DFT results

Zn2PdSr2P3 (P63/mmc) was studied in r2SCAN meta-GGA (remark: metallic, and in good metals electrons carry most of the heat), where its K/μ equals 1.76, its P-wave velocity V_P equals 5.14 km s⁻¹, its v_t equals 2.92 km s⁻¹, its Debye velocity equals 3.25 km s⁻¹, its characteristic Debye temperature Θ equals 350 K and its minimum lattice thermal conductivity κ_min equals 0.80 W m-1 K-1. Mg2IrSi (P63/mmc) was studied in r2SCAN meta-GGA (remark: metallic, and in good metals electrons carry most of the heat), where its K/μ equals 1.51, its P-wave velocity V_P equals 5.72 km s⁻¹, its v_t equals 3.39 km s⁻¹, its Debye velocity equals 3.75 km s⁻¹, its characteristic Debye temperature Θ equals 438 K and its minimum lattice thermal conductivity κ_min equals 1.1 W m-1 K-1. Within r2SCAN meta-GGA, La4Ni2In3 (P2/m) (remark: metallic, and in good metals electrons carry most of the heat) is found to have a K/μ of 2.47, a P-wave velocity V_P of 3.38 km s⁻¹, a v_t of 1.73 km s⁻¹, a Debye velocity of 1.94 km s⁻¹, a characteristic Debye temperature Θ of 194 K and a minimum lattice thermal conductivity κ_min of 0.43 W m-1 K-1. Within r2SCAN meta-GGA, La2W2Si2C (C2/m) (remark: metallic, and in good metals electrons carry most of the heat) is found to have a K/μ of 1.80, a P-wave velocity V_P of 4.95 km s⁻¹, a v_t of 2.80 km s⁻¹, a Debye velocity of 3.11 km s⁻¹, a characteristic Debye temperature Θ of 344 K and a minimum lattice thermal conductivity κ_min of 0.81 W m-1 K-1. Within r2SCAN+U, BaCo3C4O12 (R3) is found to have a K/μ of 2.59, a P-wave velocity V_P of 5.69 km s⁻¹, a v_t of 2.87 km s⁻¹, a Debye velocity of 3.22 km s⁻¹, a characteristic Debye temperature Θ of 431 K and a minimum lattice thermal conductivity κ_min of 1.3 W m-1 K-1. PdMn4V5 (P4/mmm) was studied in r2SCAN meta-GGA (remark: metallic, and in good metals electrons carry most of the heat), where its K/μ equals 1.52, its P-wave velocity V_P equals 5.15 km s⁻¹, its v_t equals 3.05 km s⁻¹, its Debye velocity equals 3.38 km s⁻¹, its characteristic Debye temperature Θ equals 422 K and its minimum lattice thermal conductivity κ_min equals 1.1 W m-1 K-1. Within r2SCAN+rVV10, La8SiBi5 (I-4) (remark: metallic, and in good metals electrons carry most of the heat) is found to have a K/μ of 1.76, a P-wave velocity V_P of 3.33 km s⁻¹, a v_t of 1.89 km s⁻¹, a Debye velocity of 2.10 km s⁻¹, a characteristic Debye temperature Θ of 195 K and a minimum lattice thermal conductivity κ_min of 0.38 W m-1 K-1. Within r2SCAN meta-GGA, La2H4Se (R-3m) is found to have a K/μ of 1.58, a P-wave velocity V_P of 4.88 km s⁻¹, a v_t of 2.86 km s⁻¹, a Debye velocity of 3.17 km s⁻¹, a characteristic Debye temperature Θ of 379 K and a minimum lattice thermal conductivity κ_min of 0.95 W m-1 K-1. Pt4Pd3Cr (I4/mmm) was studied in r2SCAN meta-GGA (remark: metallic, and in good metals electrons carry most of the heat), where its K/μ equals 3.02, its P-wave velocity V_P equals 4.44 km s⁻¹, its v_t equals 2.13 km s⁻¹, its Debye velocity equals 2.39 km s⁻¹, its characteristic Debye temperature Θ equals 289 K and its minimum lattice thermal conductivity κ_min equals 0.80 W m-1 K-1. Cd2AsCl2 (P21/c) was studied in r2SCAN+rVV10, where its K/μ equals 2.66, its P-wave velocity V_P equals 3.53 km s⁻¹, its v_t equals 1.77 km s⁻¹, its Debye velocity equals 1.98 km s⁻¹, its characteristic Debye temperature Θ equals 201 K and its minimum lattice thermal conductivity κ_min equals 0.45 W m-1 K-1. SnFe6Sc12 (Im-3) was studied in r2SCAN meta-GGA (remark: metallic, and in good metals electrons carry most of the heat), where its K/μ equals 2.00, its P-wave velocity V_P equals 5.18 km s⁻¹, its v_t equals 2.83 km s⁻¹, its Debye velocity equals 3.16 km s⁻¹, its characteristic Debye temperature Θ equals 348 K and its minimum lattice thermal conductivity κ_min equals 0.82 W m-1 K-1. Within r2SCAN meta-GGA, FePrGe3 (I4mm) (remark: metallic, and in good metals electrons carry most of the heat) is found to have a K/μ of 1.72, a P-wave velocity V_P of 4.60 km s⁻¹, a v_t of 2.63 km s⁻¹, a Debye velocity of 2.92 km s⁻¹, a characteristic Debye temperature Θ of 327 K and a minimum lattice thermal conductivity κ_min of 0.77 W m-1 K-1. ZnP4O11 (zinc ultraphosphate) (P-1) was studied in r2SCAN meta-GGA, where its K/μ equals 1.09, its P-wave velocity V_P equals 5.14 km s⁻¹, its v_t equals 3.30 km s⁻¹, its Debye velocity equals 3.63 km s⁻¹, its characteristic Debye temperature Θ equals 466 K and its minimum lattice thermal conductivity κ_min equals 1.2 W m-1 K-1. Sr2As6O11 (P1) was studied in r2SCAN meta-GGA, where its K/μ equals 1.77, its P-wave velocity V_P equals 3.72 km s⁻¹, its v_t equals 2.11 km s⁻¹, its Debye velocity equals 2.35 km s⁻¹, its characteristic Debye temperature Θ equals 278 K and its minimum lattice thermal conductivity κ_min equals 0.70 W m-1 K-1. Within r2SCAN meta-GGA, Zn2Ag2La (I4/mmm) (remark: metallic, and in good metals electrons carry most of the heat) is found to have a K/μ of 4.23, a P-wave velocity V_P of 3.56 km s⁻¹, a v_t of 1.51 km s⁻¹, a Debye velocity of 1.71 km s⁻¹, a characteristic Debye temperature Θ of 185 K and a minimum lattice thermal conductivity κ_min of 0.48 W m-1 K-1. Within r2SCAN meta-GGA, CoNaCs2H6 (P-3m1) is found to have a K/μ of 1.60, a P-wave velocity V_P of 2.71 km s⁻¹, a v_t of 1.58 km s⁻¹, a Debye velocity of 1.75 km s⁻¹, a characteristic Debye temperature Θ of 199 K and a minimum lattice thermal conductivity κ_min of 0.48 W m-1 K-1. Within r2SCAN meta-GGA, IrRh3Y2Ge4 (P-4m2) (remark: metallic, and in good metals electrons carry most of the heat) is found to have a K/μ of 2.00, a P-wave velocity V_P of 5.20 km s⁻¹, a v_t of 2.85 km s⁻¹, a Debye velocity of 3.18 km s⁻¹, a characteristic Debye temperature Θ of 365 K and a minimum lattice thermal conductivity κ_min of 0.90 W m-1 K-1. Within r2SCAN+rVV10, C12H16O2 (P-1) is found to have a K/μ of 1.59, a P-wave velocity V_P of 3.99 km s⁻¹, a v_t of 2.33 km s⁻¹, a Debye velocity of 2.59 km s⁻¹, a characteristic Debye temperature Θ of 387 K and a minimum lattice thermal conductivity κ_min of 1.2 W m-1 K-1. Mn4As6S3 (R3m) was studied in r2SCAN meta-GGA (remark: metallic, and in good metals electrons carry most of the heat), where its K/μ equals 1.84, its P-wave velocity V_P equals 4.16 km s⁻¹, its v_t equals 2.33 km s⁻¹, its Debye velocity equals 2.60 km s⁻¹, its characteristic Debye temperature Θ equals 287 K and its minimum lattice thermal conductivity κ_min equals 0.67 W m-1 K-1. Within r2SCAN meta-GGA, SnIr2Sr2 (C2/c) (remark: metallic, and in good metals electrons carry most of the heat) is found to have a K/μ of 2.16, a P-wave velocity V_P of 3.73 km s⁻¹, a v_t of 1.99 km s⁻¹, a Debye velocity of 2.23 km s⁻¹, a characteristic Debye temperature Θ of 227 K and a minimum lattice thermal conductivity κ_min of 0.50 W m-1 K-1. C6H8BrNO (P21/c) was studied in r2SCAN+rVV10, where its K/μ equals 4.98, its P-wave velocity V_P equals 3.47 km s⁻¹, its v_t equals 1.38 km s⁻¹, its Debye velocity equals 1.56 km s⁻¹, its characteristic Debye temperature Θ equals 212 K and its minimum lattice thermal conductivity κ_min equals 0.72 W m-1 K-1. La2PdCu (P21/m) was studied in r2SCAN meta-GGA (remark: metallic, and in good metals electrons carry most of the heat), where its K/μ equals 5.37, its P-wave velocity V_P equals 3.14 km s⁻¹, its v_t equals 1.21 km s⁻¹, its Debye velocity equals 1.37 km s⁻¹, its characteristic Debye temperature Θ equals 139 K and its minimum lattice thermal conductivity κ_min equals 0.36 W m-1 K-1. Ba4ZnTiTa2O12 (P4/mmm) was studied in r2SCAN meta-GGA, where its K/μ equals 1.78, its P-wave velocity V_P equals 6.15 km s⁻¹, its v_t equals 3.49 km s⁻¹, its Debye velocity equals 3.88 km s⁻¹, its characteristic Debye temperature Θ equals 485 K and its minimum lattice thermal conductivity κ_min equals 1.3 W m-1 K-1. Ca5As4 (Cmce) was studied in r2SCAN+rVV10, where its K/μ equals 1.69, its P-wave velocity V_P equals 5.01 km s⁻¹, its v_t equals 2.88 km s⁻¹, its Debye velocity equals 3.20 km s⁻¹, its characteristic Debye temperature Θ equals 325 K and its minimum lattice thermal conductivity κ_min equals 0.70 W m-1 K-1.